Calculated properties

Formula & Symmetry & Theory & V/N [Å³/atom] \\
\hline
MgLi2SnS4 & I-42m, no. 121 & DFT (PBEsol) & 21.7 \\